When Zn on the Pt site in moncheite (PtTe2) (substituted fraction x = 1/9) is calculated with r2SCAN+SOC, the substitutional energy is 0.84 eV.

We ran r2SCAN-L on Al on the Cu site in stannite Cu2ZnGeSe4 (I-42m) (substituted fraction x = 1/10) (remark: doubtful: it includes the strain energy of another functional's geometry) and found that its substitutional energy is -0.20 eV.

We ran DFT-PBEsol on RbKCdSn (Amm2) and found that its enthalpy of formation is -0.20 eV atom⁻¹.

When SrZnRhSn2(1 0 0) (P4/nmm) (t_film = 4.6 Å) is calculated with DFT-PBEsol, the electron work function is 3.46 eV.